First-principles data

Formula; Space group; Case; Theory; Remark; Workfunction [eV]
Sc₃TeSe; P2₁/m; (010) slab, 5.8-Å-thick slab; TASK; doubtful: the cell's symmetry or starting geometry may have kept it from a lower structure; 2.71
Ni₂Sn₃; -; thin film exposing the (0001) face, ~12 Å thick; HSE06; doubtful; 3.91